Holes in 2H-MoS2 in P63/mmc was studied in r2SCAN+SOC (remark: The undoped crystal's own electrons and holes change the coefficient by 10 μV/K or more up to 10¹⁸ per cm³ at 900 K, and the second set's often at heavier doping and lower temperature too. Those values hang on the gap, and on giving electrons and holes the same relaxation time. r2SCAN usually makes a gap too narrow. HSE06 gives these bands a gap of 1.46 eV), where its Seebeck coefficient (1e+18 cm⁻³ doping, 300 K) equals 451 μV K⁻¹, its Seebeck coefficient (1e+19 cm⁻³ doping, 300 K) equals 256 μV K⁻¹, its Seebeck coefficient (1e+20 cm⁻³ doping, 300 K) equals 98 μV K⁻¹ and its Seebeck coefficient (1e+21 cm⁻³ doping, 300 K) equals 21 μV K⁻¹.

Holes in RbVO2(SeO4)·3H2O in P21 was studied in r2SCAN+SOC (remark: The holes are so heavy that they may hop rather than move in bands, which the calculation assumes), where its Seebeck coefficient (1e+18 cm⁻³ doping, 300 K) equals 765 μV K⁻¹, its Seebeck coefficient (1e+19 cm⁻³ doping, 300 K) equals 567 μV K⁻¹, its Seebeck coefficient (1e+20 cm⁻³ doping, 300 K) equals 368 μV K⁻¹ and its Seebeck coefficient (1e+21 cm⁻³ doping, 300 K) equals 163 μV K⁻¹.

Holes in AgBO2 in I-42d was studied in HSE06+SOC, where its Seebeck coefficient (1e+18 cm⁻³ doping, 300 K) equals 706 μV K⁻¹, its Seebeck coefficient (1e+19 cm⁻³ doping, 300 K) equals 509 μV K⁻¹, its Seebeck coefficient (1e+20 cm⁻³ doping, 300 K) equals 316 μV K⁻¹ and its Seebeck coefficient (1e+21 cm⁻³ doping, 300 K) equals 162 μV K⁻¹.

Within HSE06+SOC, p-type conduction in monoclinic Tl4O3 in No. 11 is found to have a Seebeck coefficient (1e+18 cm⁻³ doping, 300 K) of 509 μV K⁻¹, a Seebeck coefficient (1e+19 cm⁻³ doping, 300 K) of 314 μV K⁻¹, a Seebeck coefficient (1e+20 cm⁻³ doping, 300 K) of 147 μV K⁻¹ and a Seebeck coefficient (1e+21 cm⁻³ doping, 300 K) of 64 μV K⁻¹.

Within HSE06+SOC, mobile electrons in post-perovskite magnesium metagermanate in No. 63 is found to have a Seebeck coefficient (1e+18 cm⁻³ doping, 300 K) of -344 μV K⁻¹, a Seebeck coefficient (1e+19 cm⁻³ doping, 300 K) of -160 μV K⁻¹ and a Seebeck coefficient (1e+20 cm⁻³ doping, 300 K) of -45 μV K⁻¹.

Within HSE06+SOC, mobile electrons in alphaII-vanadyl phosphate (remark: The electrons are so heavy that they may hop rather than move in bands, which the calculation assumes) is found to have a Seebeck coefficient (1e+18 cm⁻³ doping, 300 K) of -757 μV K⁻¹, a Seebeck coefficient (1e+19 cm⁻³ doping, 300 K) of -558 μV K⁻¹, a Seebeck coefficient (1e+20 cm⁻³ doping, 300 K) of -362 μV K⁻¹ and a Seebeck coefficient (1e+21 cm⁻³ doping, 300 K) of -182 μV K⁻¹.

Within r2SCAN+SOC, p-type conduction in tetragonal La3Ta2N5Se2 in No. 139 (remark: The undoped crystal's own electrons and holes change the coefficient by 10 μV/K or more up to 10¹⁹ per cm³ at 600 K and up to 10²⁰ at 900 K, and the second set's often at heavier doping and lower temperature too. Those values, of which some even have their sign reversed, hang on the gap, and on giving electrons and holes the same relaxation time. r2SCAN usually makes a gap too narrow. HSE06 gives these bands a gap of 0.72 eV) is found to have a Seebeck coefficient (1e+18 cm⁻³ doping, 300 K) of 410 μV K⁻¹, a Seebeck coefficient (1e+19 cm⁻³ doping, 300 K) of 225 μV K⁻¹, a Seebeck coefficient (1e+20 cm⁻³ doping, 300 K) of 93 μV K⁻¹ and a Seebeck coefficient (1e+21 cm⁻³ doping, 300 K) of 45 μV K⁻¹.

Mobile electrons in monoclinic IrP2 (iridium diphosphide) in No. 14 was studied in HSE06+SOC, where its Seebeck coefficient (1e+18 cm⁻³ doping, 300 K) equals -482 μV K⁻¹, its Seebeck coefficient (1e+19 cm⁻³ doping, 300 K) equals -287 μV K⁻¹, its Seebeck coefficient (1e+20 cm⁻³ doping, 300 K) equals -117 μV K⁻¹ and its Seebeck coefficient (1e+21 cm⁻³ doping, 300 K) equals -33 μV K⁻¹.

Within HSE06+SOC, mobile electrons in triclinic SeS2 (selenium disulfide) in No. 1 is found to have a Seebeck coefficient (1e+18 cm⁻³ doping, 300 K) of -486 μV K⁻¹, a Seebeck coefficient (1e+19 cm⁻³ doping, 300 K) of -291 μV K⁻¹, a Seebeck coefficient (1e+20 cm⁻³ doping, 300 K) of -129 μV K⁻¹ and a Seebeck coefficient (1e+21 cm⁻³ doping, 300 K) of -63 μV K⁻¹.

Mobile electrons in monoclinic GaAlSe3 in No. 9 was studied in HSE06+SOC, where its Seebeck coefficient (1e+18 cm⁻³ doping, 300 K) equals -415 μV K⁻¹, its Seebeck coefficient (1e+19 cm⁻³ doping, 300 K) equals -231 μV K⁻¹, its Seebeck coefficient (1e+20 cm⁻³ doping, 300 K) equals -89 μV K⁻¹ and its Seebeck coefficient (1e+21 cm⁻³ doping, 300 K) equals -25 μV K⁻¹.

Within HSE06+SOC, mobile electrons in trigonal RbAl(SO4)2 (rubidium aluminum sulfate) in No. 164 is found to have a Seebeck coefficient (1e+18 cm⁻³ doping, 300 K) of -408 μV K⁻¹, a Seebeck coefficient (1e+19 cm⁻³ doping, 300 K) of -217 μV K⁻¹ and a Seebeck coefficient (1e+20 cm⁻³ doping, 300 K) of -71 μV K⁻¹.

Within r2SCAN+SOC, p-type conduction in orthorhombic Al3O3N in No. 62 is found to have a Seebeck coefficient (1e+18 cm⁻³ doping, 300 K) of 628 μV K⁻¹, a Seebeck coefficient (1e+19 cm⁻³ doping, 300 K) of 430 μV K⁻¹, a Seebeck coefficient (1e+20 cm⁻³ doping, 300 K) of 238 μV K⁻¹ and a Seebeck coefficient (1e+21 cm⁻³ doping, 300 K) of 85 μV K⁻¹.